We ran r²SCAN on r²SCAN+rVV10 geometries on a C atom (in a molecule with no bond to the surface; bonded to O and 2 C; one of 2 alike) of intact adsorbed acetylacetone (enol) on hydroxyl-terminated α-Al2O3(0001) at a bridging OH coverage of 15.3 nm⁻² (coverage = 0.73/nm2) and found that its C Bader charge (ground state) is 0.84 e and its spread of the C 1s initial-state shifts across like atoms (highest minus lowest) is 0.10 eV.